Within DFT-r2SCAN, FeTi2Si2 (C2/m) (-3% biaxial strain in the (001) plane, other dimensions held) is found to have a nearest-neighbor distance averaged over all atoms of 2.327 angstrom, a minimum first-shell distance around Fe of 2.145 angstrom and a longest center-to-vertex distance in the Fe coordination polyhedron of 2.282 angstrom.

Within HSE06+D3, C₁₀H₁₄O₄Pt (P1̄) (-2.4% biaxial (001) strain at constant perpendicular cell length) is found to have a nearest-neighbor distance averaged over all atoms of 1.170 angstrom, a minimum first-shell distance around Pt of 1.975 angstrom and a longest center-to-vertex distance in the Pt coordination polyhedron of 1.981 angstrom.

CdPb₃Se₄ (P4/mmm) (uniaxial ε_[110] = -4.5%, ε⊥ = 0) was studied in DFT-r2SCAN, where its nearest-neighbor distance averaged over all atoms equals 2.883 angstrom, its minimum first-shell distance around Cd equals 2.832 angstrom and its longest center-to-vertex distance in the Cd coordination polyhedron equals 3.051 angstrom.

Within DFT-r2SCAN, ordered Nb₃Al₀.₅Ga₀.₅ (Pm3̄) (at the lattice parameters of Nb₆AlSn) is found to have a nearest-neighbor distance averaged over all atoms of 2.676 angstrom and an average of the 12 shortest interatomic distances from the Ga site of 2.936 angstrom.

CuIrNb₂Ti₂ (P4/mmm) (at the lattice parameters of Zr₂Ti₂IrCu) was studied in DFT-r2SCAN, where its nearest-neighbor distance averaged over all atoms equals 2.779 angstrom and its average of the 12 shortest interatomic distances from the Nb site equals 2.959 angstrom.

ordered InP₀.₄Sb₀.₆ (Imm2) (at the lattice parameters of In₅As₂Sb₃) was studied in DFT-r2SCAN, where its nearest-neighbor distance averaged over all atoms equals 2.685 angstrom and its average of the 4 shortest interatomic distances from the P site equals 2.636 angstrom.

HgPbS (P3m1) (on the lattice of HgGeS) was studied in r²SCAN+rVV10, where its nearest-neighbor distance averaged over all atoms equals 2.823 angstrom and its average of the 3 shortest interatomic distances from the Pb site equals 2.609 angstrom.

Within DFT-r2SCAN, InNi₄SbSn₂ (Pmm2) (at the lattice parameters of Au₄InSn₂Sb) (remark: doubtful: a control may not isolate what it is meant to, or may not be quite as described) is found to have a nearest-neighbor distance averaged over all atoms of 2.570 angstrom and an average of the 9 shortest interatomic distances from the Ni site of 2.807 angstrom.

CoPd₂Si₄Ti₂ (P3̄m1) (uniaxial ε_[112̄0] = +1.6%, ε⊥ = 0) was studied in DFT-r2SCAN, where its nearest-neighbor distance averaged over all atoms equals 2.420 angstrom, its minimum first-shell distance around Ti equals 2.349 angstrom and its longest center-to-vertex distance in the Ti coordination polyhedron equals 2.537 angstrom.

Within DFT-r2SCAN, BiLuY (P4/nmm) (at the lattice parameters of YLuSb) is found to have a nearest-neighbor distance averaged over all atoms of 3.123 angstrom and an average of the 9 shortest interatomic distances from the Bi site of 3.188 angstrom.

Pd3Cu3Sn2 (Pmmm) (on the lattice of Ni3Cu3Sn2) was studied in DFT-PBEsol, where its nearest-neighbor distance averaged over all atoms equals 2.600 angstrom and its average of the 12 shortest interatomic distances from the Pd site equals 2.650 angstrom.

Ag₆InNi₃Sb (Cm) (uniaxial ε_[010] = +1%, ε⊥ = 0) was studied in DFT-r2SCAN, where its nearest-neighbor distance averaged over all atoms equals 2.744 angstrom, its minimum first-shell distance around Ni equals 2.727 angstrom and its longest center-to-vertex distance in the Ni coordination polyhedron equals 3.024 angstrom.